[r2SCAN] tetragonal RbGdTiO4 (P-421m): E_f = -3.22 eV atom⁻¹